Formula	Symmetry	System	Functional	dNN(Re–O) at q = +4 [angstrom]	off-centre displacement of the Re atom at charge +4 [angstrom]	dNN(Re–O) at q = +3 [angstrom]	off-centre displacement of the Re atom at charge +3 [angstrom]	dNN(Re–O) at q = +2 [angstrom]	off-centre displacement of the Re atom at charge +2 [angstrom]
β-Ga2O3	#12	point defect Re_Ga, Wyckoff position 4i, 6-fold coordinated by O, average bond length 2.00 Å	DFT-r2SCAN	1.83	0.01	1.89	0.02	1.93	0.03